Simulation summary

Within LAK on r²SCAN geometries, β-Ga2O3 (C2/m) with 4.17% Sc occupancy of the Ga sublattice (N_Sc = 1.6×10²¹ cm⁻³) (periodically repeated neutral dopants, site with 6 O neighbors and point symmetry m, r2SCAN lattice constants of the pristine host, no SOC) (remark: not checked against measurements) is found to have a center of the conduction-band Sc d level relative to the valence band edge of 6.11 eV, a Sc d-band minimum in the conduction band (relative to EV) of 5.79 eV, a top of the Sc d states in the conduction band, measured from the valence band maximum of 6.36 eV, a filling fraction of the Sc d band within the conduction band of 0.0 % and a Sc contribution to the Sc d-derived level in the conduction band of 70 %.
Within TASK on r²SCAN geometries, Sc-doped In2O3 (Ia-3, 6.25% of In sites substituted, 1.9×10²¹ cm⁻³) (neutral dopants periodically arranged on sites of symmetry 2 with 6-fold oxygen coordination, undoped lattice constants from r2SCAN, SOC omitted) (remark: not checked against measurements; another form is close in energy, and other methods may prefer it) is found to have a center of the conduction-band Sc d level relative to the valence band edge of 6.32 eV, a Sc d-band minimum in the conduction band (relative to EV) of 5.89 eV, a top of the Sc d states in the conduction band, measured from the valence band maximum of 6.97 eV, a filling fraction of the Sc d band within the conduction band of 0.0 % and a Sc contribution to the Sc d-derived level in the conduction band of 63 %.